WCo (Pmma)
functional: hybrid DFT (HSE06)
density of states within about 0.4 eV of the Fermi energy: 0.615 states/eV per atom
ω_max(Γ) of the simulation cell: 261.0 1/cm

A15 AuTi₃
functional: hybrid DFT (HSE06)
density of states within about 0.4 eV of the Fermi energy: 0.654 states/eV per atom

tetragonal AuAgRh₂Hf₈ (I4/mmm), -3% biaxial strain in (110), no Poisson relaxation
functional: hybrid DFT (HSE06)
density of states within about 0.4 eV of the Fermi energy: 0.423 states/eV per atom
elastic strain energy: 37.62 meV per atom
mean in-plane stress σ∥ (positive = tensile): -10.73 GPa

Sc6InBi2S3 (C2/m)
functional: DFT (LDA)
density of states within about 0.4 eV of the Fermi energy: 0.663 states/eV per atom

orthorhombic Co₂ScCSi (Fmm2)
functional: DFT (r2SCAN)
density of states within about 0.4 eV of the Fermi energy: 0.473 states/eV per atom
ω_max(Γ) of the simulation cell: 549.9 1/cm

orthorhombic Pd₂NbZr₇ (Amm2)
functional: DFT-PBEsol
density of states within about 0.4 eV of the Fermi energy: 1.145 states/eV per atom
ω_max(Γ) of the simulation cell: 216.7 1/cm

orthorhombic HfSc₃ (Immm)
functional: DFT-PBEsol
density of states within about 0.4 eV of the Fermi energy: 1.484 states/eV per atom
ω_max(Γ) of the simulation cell: 209.0 1/cm

Ca4LaY3Zn4 (Cm)
functional: DFT (r2SCAN)
density of states within about 0.4 eV of the Fermi energy: 0.878 states/eV per atom
ω_max(Γ) of the simulation cell: 193.0 1/cm
energy of mixing ΔE_mix (reference states: CaLaZn and CaYZn, both in space group I4mm): 8.691 meV per atom

orthorhombic Ir₃Cu (Cmmm)
functional: optB88-vdW
density of states within about 0.4 eV of the Fermi energy: 1.321 states/eV per atom

trigonal BeZnAsH (P3m1)
functional: hybrid DFT (HSE06)
density of states within about 0.4 eV of the Fermi energy: 0.130 states/eV per atom

monoclinic Ga₂Fe₂Ge (C2/m)
functional: DFT-PBEsol
remark: not the ground state
density of states within about 0.4 eV of the Fermi energy: 0.889 states/eV per atom
spin polarisation near the Fermi level: -52.37 %
largest local magnetic moment (spin contribution): 1.365 μ_B

rhombohedral nickel carbide
functional: hybrid DFT (HSE06)
density of states within about 0.4 eV of the Fermi energy: 0.360 states/eV per atom

monoclinic WNiB₂ (Pm)
functional: r2SCAN+rVV10
density of states within about 0.4 eV of the Fermi energy: 0.360 states/eV per atom
energy of mixing ΔE_mix (reference states: WB and NiB, both in space group Cmcm): 65.70 meV per atom

monoclinic SrSb₂ (P2₁/m)
functional: vdW-DF-cx
density of states within about 0.4 eV of the Fermi energy: 0.308 states/eV per atom

monoclinic HfTaSe₄ (P2/m)
functional: rVV10
density of states within about 0.4 eV of the Fermi energy: 0.409 states/eV per atom
ω_max(Γ) of the simulation cell: 229.8 1/cm

trigonal VW₃Si₂C₆ (P3m1), at 2.5 gigapascals
functional: DFT (r2SCAN)
density of states within about 0.4 eV of the Fermi energy: 0.468 states/eV per atom

orthorhombic InTi₃ (Fmmm)
functional: HISS
remark: doubtful: the average over energy may be far from the value at the Fermi level itself, and can even change the other way
density of states within about 0.4 eV of the Fermi energy: 0.588 states/eV per atom

monoclinic Mn₇TiGe₄ (C2/m)
functional: DFT-PBEsol
density of states within about 0.4 eV of the Fermi energy: 0.923 states/eV per atom
spin polarisation near the Fermi level: -6.42 %
polycrystalline shear modulus in the Voigt-Reuss-Hill approximation: 46.89 GPa
VRH-averaged elastic modulus E: 128.6 GPa
ω_max(Γ) of the simulation cell: 356.5 1/cm
largest local magnetic moment (spin contribution): 1.976 μ_B

LuSc2Co3C6 (C2)
functional: DFT (LDA)
density of states within about 0.4 eV of the Fermi energy: 0.435 states/eV per atom

Ag2C (Fm-3m)
functional: DFT (r2SCAN)
density of states within about 0.4 eV of the Fermi energy: 0.520 states/eV per atom

hexagonal ZrTa₂N₃ (P6̄2c)
functional: DFT (LDA)
density of states within about 0.4 eV of the Fermi energy: 0.259 states/eV per atom

orthorhombic Rh₄Ti₂SiGe (Cmmm)
functional: DFT (r2SCAN)
density of states within about 0.4 eV of the Fermi energy: 0.468 states/eV per atom
ω_max(Γ) of the simulation cell: 360.6 1/cm

trigonal ordered TiS₀.₂₅Te₁.₇₅ (P3m1), at the lattice parameters of Mo₄STe₇
functional: rVV10
density of states within about 0.4 eV of the Fermi energy: 0.822 states/eV per atom

Pd6HfSn (Fm-3m)
functional: SCAN
density of states within about 0.4 eV of the Fermi energy: 0.188 states/eV per atom

Ni3Sb (Pm-3m)
functional: HSEsol
density of states within about 0.4 eV of the Fermi energy: 0.503 states/eV per atom

TaTiN2 (P321)
functional: hybrid DFT (HSE06)
density of states within about 0.4 eV of the Fermi energy: 0.255 states/eV per atom

rhombohedral MnVZr₂ (R3̄m), at the lattice parameters of Zr₂VW
functional: optB86b-vdW
density of states within about 0.4 eV of the Fermi energy: 1.298 states/eV per atom
largest local magnetic moment (spin contribution): 1.951 μ_B

hexagonal Nb₅HfN₆ (P6̄m2)
functional: HLE17
density of states within about 0.4 eV of the Fermi energy: 0.260 states/eV per atom

Ni8B3C (P422)
functional: DFT (r2SCAN)
density of states within about 0.4 eV of the Fermi energy: 0.581 states/eV per atom
polycrystalline shear modulus in the Voigt-Reuss-Hill approximation: 89.92 GPa
VRH-averaged elastic modulus E: 243.2 GPa
elastic stiffness coefficient c11: 447.9 GPa
elastic stiffness coefficient c12: 234.9 GPa
elastic stiffness coefficient c13: 191.1 GPa

Nb3Au (Pm-3n)
functional: DFT (LDA)
density of states within about 0.4 eV of the Fermi energy: 1.137 states/eV per atom

MgY3O (Pm-3m)
functional: optB88-vdW+U
density of states within about 0.4 eV of the Fermi energy: 0.706 states/eV per atom

orthorhombic Mo₂TiWTe₈ (Pmm2), at 0.5 gigapascals
functional: DFT (LDA)
density of states within about 0.4 eV of the Fermi energy: 0.477 states/eV per atom